Ac2NiMnO6 (Fm-3m); r²SCAN+U, averaged at 300 K; average effective mass of holes 0.69 mₑ